Simulation summary

Q: What does DFT (r2SCAN) give for K2Pt(PO4)2 (P-3, trigonal)?
A: The electrons per atom (filled shells, K 3p) is 6.0, the band centre from the valence band top (filled shells, K 3p) is -11.83 eV, the electrons per atom (filled shells, Pt 5d) is 7.6, the band centre from the valence band top (filled shells, Pt 5d) is -3.51 eV, the electrons per atom (filled shells, P 3p) is 1.1 and the band centre from the valence band top (filled shells, P 3p) is -5.51 eV.

Q: What does r2SCAN+rVV10 give for C6H2Br2N2O (P212121, orthorhombic)?
A: The electron mass (along a) is 2.5 m_e and the electron mass (along b) is 4.9 m_e.